Simulation summary

Q: What does r²SCAN+rVV10 give for the reaction Zn-O + HCl → Zn-Cl + H-O of one molecule with one Zn-O bond in a-InGaZnO$_{4}$ (at one 2.05 Å bond picked for a low transition state, with the attacked Zn bonded to 4 O, and the leaving O to 2 Ga and 2 Zn at angles of 99°, 113° and 126° to the bond) (remark: a learned potential made the glass)?
A: The calculated gamma-point energy gap of the simulation cell before exposure to the molecule is 1.43 eV.

Task: estimate the binary-encounter-Bethe (BEB) theory on Hartree-Fock orbitals with an ωB97M-V threshold result for gaseous AsMe2(NEtMe) (name: (ethylmethylamino)dimethylarsine) (remark: not checked against measurements).
Answer: ⟨σ$_{ion}$ v⟩ for Maxwellian electrons at kT_e = 2 eV 7.9e-16 m³/s, ⟨σ$_{ion}$ v⟩ for Maxwellian electrons at kT_e = 3 eV 5.1e-15 m³/s, ⟨σ$_{ion}$ v⟩ for Maxwellian electrons at kT_e = 5 eV 2.9e-14 m³/s and ⟨σ$_{ion}$ v⟩ for Maxwellian electrons at kT_e = 10 eV 1.4e-13 m³/s

Q: What does RPBE at r²SCAN's lattice give for the Be-Se pair (Be$_{Ga}$–Se$_{As}$) in zinc-blende GaAs (No. 216) (charge 0, C3v symmetry)?
A: The average Be–As bond length (3 bonds of the defect Be, 64-site supercell, single k-point) is 2.261 Å.

Q: What does r²SCAN with HSE06 band edges give for Au replacing Mg in MgZnO$_{2}$ (No. 26) (an ordered alloy) (remark: this method missed its lab check)?
A: The highest thermodynamically stable charge state is 2 e and the lowest stable charge state is -1 e.

Q: What does B3LYP-D4/C-PCM give for the third intermediate in the aqueous cleavage of the Si-N bond of Si(NH2)2(OH)-N(SiH3)2 (a cluster model of silicon nitride) by H3PO4 with H3O⁺ (3 further explicit waters, etchant at 1 mol/L, its parts already together, associative path; at this point: adduct)?
A: The interatomic distance r(Si-N) for the bond to the departing group is 1.807 Å.

Q: What does harmonic transition-state theory on optB88-vdW//rev-vdW-DF2 give for the reaction O2* → 2 O* on Ru(10-15) precovered with 0.6 cymene per nm² (1.69 nm² cell, cymene: p-cymene) (remark: the same calculation in rev-vdW-DF2 missed its lab check on clean surfaces' barriers; an adsorbed state may be short-lived; it may split as it lands; the search may have missed a lower arrangement of the layer)?
A: The log10 of the forward rate constant in s⁻¹ at 200 °C is 12.3, the log10 of the forward rate constant in s⁻¹ at 300 °C is 12.4 and the log10 of the forward rate constant in s⁻¹ at 400 °C is 12.5.

Task: estimate the r²SCAN with semicore states result for an O atom (bonded to 1 In and 2 Ga at 1.86 to 2.06 Å) in a-InGaO (In:Ga = 1:2) (defect-free, quenched sample 4) (remark: such values missed their lab check; a learned potential made the glass).
Answer: ¹⁷O quadrupolar coupling constant C_Q 4.49 MHz

Q: What does PBEsol on r²SCAN geometries give for Ga diffusing by the vacancy mechanism in Ru$_{2}$Al$_{3}$ (No. 139) (on Al's site, paired with a vacancy of Al) (remark: not checked against measurements)?
A: The E$_{b}$(solute–vacancy), with E$_{b}$ > 0 for attraction is 0.05 eV.